DFT results

Ag3Pb3AuSb (Pmm2)
functional: r²SCAN
near-Fermi-level density of states (DOS, window half-width ≈ 0.4 eV): 0.315 states/eV per atom

TiAu2 (I4/mmm), (001) surface, 12.7 Å film
functional: PET-OMat-S (machine-learned potential)
specific surface energy: 1.57 J/m²

Ni2GeSi (Pmc21), (010) surface, 17.0 Å film
functional: DFT-LDA
remark: doubtful: it includes the strain energy of another functional's geometry
specific surface energy: 2.44 J/m²

Pt2SSe3 (Pm), In substituting for Pt (next to 2 S and 4 Se), 12.5% In
functional: vdW-DF2
remark: doubtful: it relaxed to a cell whose proportions differ from the given one's by over 8%
near-Fermi-level density of states (DOS, window half-width ≈ 0.4 eV): 0.245 states/eV per atom

ordered GaSe0.75S0.25 (P3m1), Fe_Ga center (site 3 of 4), doped at 1 in 16, biaxially strained by -2.4% in the (0001) plane
functional: DFT-LDA
remark: doubtful: the moment doesn't fit the electron count, so bands are partly filled on this k-mesh
M_tot per cell: 4.454 μ_B
max. atomic spin moment ms: 3.541 μ_B

ZrV2W3Si3 (Amm2)
functional: GGA-PBEsol
E_form: -0.37 eV atom⁻¹

rutile (titania)
functional: HSE
calculated smallest direct gap: 3.317 eV
experiment: smallest direct gap 3.2 eV (rutile)

ordered WGe0.25Si1.75 (Amm2), neutral V_Si center (site 4 of 5), supercell size: 36 atoms
functional: GGA-PBEsol
near-Fermi-level density of states (DOS, window half-width ≈ 0.4 eV): 0.298 states/eV per atom